DFT results

* strontium yttrium sulfide (SrY2S3) (P-3m1), Se_S center (next to 6 Y), 1 out of 12: r²SCAN substitution energy 0.61 eV
* Sr2SnO4 (Cmce), Lu substituting for Sr, 1 in 8: r²SCAN substitution energy 0.67 eV
* TiPd2 (I4/mmm), Zr substituting for Ti, 1 in 9: GGA-PBEsol substitution energy -0.24 eV
* Pb6S5Se (Pmmm), Sb_S center (site 3 of 3), 1 out of 10: DFT-LDA (remark: doubtful: it includes the strain energy of another functional's geometry) substitution energy 1.96 eV
* BaSb2B2O7 (R32), As_Sb center, 1 out of 8: r2SCAN+D3(BJ) substitution energy -0.05 eV
* Cu3AsS4 (P-43m), Cd_As center, 1 out of 4: PET-OMAD-S (machine-learned potential) substitution energy -0.51 eV
* Ti2Sn2S5Se3 (Cm), As_S center (site 3 of 4), 1 out of 10: GGA-PBEsol substitution energy 1.32 eV
* Ti-Pt-Al compound Ti6Pt7Al16 (Fm-3m), Ni_Pt center (site 1 of 2), 1 out of 7: HSE substitution energy 1.35 eV